Computed values

According to HSE06 hybrid DFT, Bi7 I1 La8 O32 (space group P1, no. 1) has a calculated bandgap energy of 1.25 eV.
According to r2SCAN meta-GGA, Au1 In1 Ti1 (space group F-43m, no. 216) (elements: metals) has a lowest antisite pair formation energy of 2.16 eV.
According to r2SCAN meta-GGA, C3 Na1 Y4 (space group P63/mmc, no. 194) has a formation enthalpy of -0.29 eV atom⁻¹.
At the r2SCAN meta-GGA level, Bi2 O13 Zr5 (space group P-1, no. 2) shows a ρ of 7.16 g/cc and a crystal binding energy relative to isolated atoms of 6.57 eV atom⁻¹.